Calculated properties

[PBEsol] MnNi6Hg (P-6m2): density of states within about 0.2 eV of the Fermi energy = 1.118 states/eV per atom, near-EF spin polarization = -47.60 %, largest single-site spin moment (m_max) = 3.319 μ_B
[PBEsol] orthorhombic In3B2SbAs4 (Imm2), -3.6% uniaxial strain along [100], other dimensions held: density of states within about 0.2 eV of the Fermi energy = 0.175 states/eV per atom, σ_uniaxial (tensile > 0) = -3.921 GPa
[r²SCAN] cubic GaEr3O (Pm-3m): density of states within about 0.2 eV of the Fermi energy = 1.360 states/eV per atom, near-EF spin polarization = -72.58 %, largest single-site spin moment (m_max) = 2.625 μ_B
[r²SCAN] monoclinic HgSn2Pb2S5 (Cm): formation enthalpy = -0.47 eV/atom
[vdW-DF2] monoclinic NbTlO4 (P2/c): calculated minimum direct band gap = 2.350 eV
[B1WC] cubic FeRuZrGe (F-43m): calculated energy band gap = 1.22 eV
[HSE06] orthorhombic TaGaCa4O8 (Cmmm): calculated energy band gap = 5.17 eV
[r²SCAN] rhombohedral Al4Ir2Mn (R-3m): formation enthalpy = -0.85 eV/atom
[rev-vdW-DF2] monoclinic Mo2TiS3Se3 (Cm) (remark: doubtful: it includes the strain energy of another functional's geometry): formation enthalpy = -0.93 eV/atom
[PBEsol] rhombohedral Ga3InBAs5 (R3m), at 2 GPa: density of states within about 0.2 eV of the Fermi energy = 0.035 states/eV per atom
[PET-OMat-S (machine-learned potential)] HfSTe (P-6m2) (remark: doubtful: it includes the strain energy of another functional's geometry): formation enthalpy = -0.98 eV/atom
[HSE06] triclinic Hg2CdMgSe4 (P-1), +1.2% biaxial strain in the (010) plane: calculated minimum direct band gap = 2.096 eV